We ran DFT (r2SCAN) on CaSnS2 in P4/mmm, #123 (under biaxial strain of +3% in the (001) plane) and found that its energy relative to the unstrained cell is 18.24 meV/atom and its mean in-plane stress, positive in tension is 3.764 GPa.
We ran PBEsol+D3(BJ) on cubic zinc telluride (+2.4% strain along the [001] axis, no transverse cell relaxation) and found that its energy relative to the unstrained cell is 3.578 meV/atom and its uniaxial stress, positive in tension is 1.843 GPa.
When tetragonal Ru2Ge3 (under biaxial strain of -1.5% in the (001) plane) is calculated with PET-OMat-S (machine-learned potential), the energy relative to the unstrained cell is 7.957 meV/atom and the mean in-plane stress, positive in tension is -5.681 GPa.
We ran DFT (r2SCAN) on TeO2 (tellurium(IV) oxide) in C2, #5 (under biaxial strain of +3% in the (100) plane) and found that its energy relative to the unstrained cell is 5.044 meV/atom and its mean in-plane stress, positive in tension is 1.667 GPa.
When ordered Mg0.5Cd0.5S in R3m, #160 (+1.5% (0001) biaxial strain, out-of-plane dimension fixed) is calculated with DFT (LDA), the energy relative to the unstrained cell is 4.318 meV/atom and the mean in-plane stress, positive in tension is 2.121 GPa.
We ran DFT (LDA) on InAl5N4As2 in R3, #146 (under biaxial strain of +1.6% in the (0001) plane) and found that its energy relative to the unstrained cell is 6.218 meV/atom and its mean in-plane stress, positive in tension is 3.960 GPa.
When InGeTe2 in R-3m, #166 (under biaxial strain of -1.5% in the (0001) plane) is calculated with rev-vdW-DF2 (remark: doubtful), the energy relative to the unstrained cell is 2.457 meV/atom.
We ran WC on MgTe in F-43m (-3% biaxial strain in the (111) plane) and found that its energy relative to the unstrained cell is 11.85 meV/atom and its mean in-plane stress, positive in tension is -1.925 GPa.
We ran PET-OMat-S (machine-learned potential) on B3As2Sb in Imm2, #44 (+2.4% (010) biaxial strain, out-of-plane dimension fixed) and found that its energy relative to the unstrained cell is 15.78 meV/atom and its mean in-plane stress, positive in tension is 6.479 GPa.
When Li2GeSe3 in Imm2 (+2% biaxial strain in the (001) plane) is calculated with PBEsol+D3, the energy relative to the unstrained cell is 2.617 meV/atom and the mean in-plane stress, positive in tension is 0.825 GPa.
When Ag2ZnSiS4 in Pc, #7 (-3% strain along the [001] axis, no transverse cell relaxation) is calculated with MACE-MPA-0 (machine-learned potential), the energy relative to the unstrained cell is 5.007 meV/atom and the uniaxial stress, positive in tension is -2.483 GPa.
When Cd2Zn3S2Se3 in R3m, #160 (+2% (11-20) biaxial strain, out-of-plane dimension fixed) is calculated with Stillinger-Weber (force field), the energy relative to the unstrained cell is 9.127 meV/atom and the mean in-plane stress, positive in tension is 3.050 GPa.